4H-SiC, (B(C)–F(C)) defect complex, 4H polytype, charge +1, spin 1/2, on the quasi-cubic site of C and the quasi-cubic site of C, about C1 symmetry, nucleus: Si with 3 C at 1.84 to 1.86 Å, with the most spin
functional: PBEsol on HSE06 geometries
remark: this charge is never the stable one; the isotropic part lacks core polarization
Si-29 contact hyperfine constant: -129 MHz
anisotropic HF interaction constant b for ²⁹Si (defined by A∥ = a + 2b): -38.4 MHz

beta-Si₃N₄ (P6₃/m), (C(N)–C(N)) defect complex, charge -1, spin 1/2, on the N site with 3 Si at a mean 1.73 Å and the N site with 3 Si at a mean 1.73 Å, about C3h symmetry, nucleus: Si with 4 N at 1.70 to 1.74 Å, 4.3 Å from the atom with the most spin, mean of 3 alike
functional: DD-PBE0 on HSE06 geometries
remark: this charge is never the stable one; the isotropic part lacks core polarization
Si-29 contact hyperfine constant: 2.62 MHz
anisotropic HF interaction constant b for ²⁹Si (defined by A∥ = a + 2b): 0.17 MHz

diamond cubic Si (Fd3̄m), (Cᵢ–Fᵢ) defect complex, charge 0, spin 1/2, about Cs symmetry, nucleus: Si with 4 Si at 2.32 to 2.36 Å, 3.29 Å from the atom with the most spin, mean of 2 alike
functional: DD-PBE0 on HSE06 geometries
remark: sensitive to the k-mesh; the isotropic part lacks core polarization
Si-29 contact hyperfine constant: -27.5 MHz
anisotropic HF interaction constant b for ²⁹Si (defined by A∥ = a + 2b): -4.58 MHz

alpha-quartz SiO2 (P3221), Hf on Si's site next to interstitial O, charge -1, spin 1/2, about C1 symmetry, nucleus: Si with 5 O at 1.65 to 1.79 Å, 1.79 Å from the atom with the most spin
functional: PBEsol on HSE06 geometries
remark: the isotropic part lacks core polarization
Si-29 contact hyperfine constant: 31.4 MHz
anisotropic HF interaction constant b for ²⁹Si (defined by A∥ = a + 2b): -1.00 MHz